Calculated properties

monoclinic hafnium oxide (space group No. 14), substitutional In impurity at the Hf site complexed with an O vacancy, 3-fold Hf-coordinated O site, mean distance 2.08 Å, total magnetic moment 0 μB for q = -1 and 1 μB for q = -2 by r2SCAN (remark: one charge would lose its carrier to a band; this method missed its lab check) → transition level above valence band (-1/-2) 4.64 eV, transition level below conduction band (-1/-2) -0.05 eV